First-principles data

Na2InSbI6 [R3] | DFT (LDA) | enthalpy of formation: -1.22 eV per atom